With hybrid DFT (HSE06), we obtain for the (101) surface of tetragonal Ga₄V₂Hf (I4/mmm) (film 12.0 angstroms in thickness) a work function of 4.63 eV.